Computed values

Crystal	Symmetry	System	Theory	Remark	Hole mass (harmonic mean over directions) [m_e]
ordered Mg₀.₅Cd₀.₂₅Zn₀.₂₅Se₀.₅S₀.₅	C2/m	superlattice, 2/2 stacking	GLLB-SC	-	0.508
ZrSnS3Te	P1	1 + 1 superlattice	GLLB-SC	-	1.665
ordered Ga₀.₅Al₀.₅As₀.₅P₀.₅	Pm	superlattice, 3/3 stacking	GLLB-SC	-	0.308
SnTiSr₂O₆	P4/mmm	-	PBEsol+U	doubtful	1.058
SiGeO4	Pmma	2 + 2 superlattice	r²SCAN	doubtful	2.009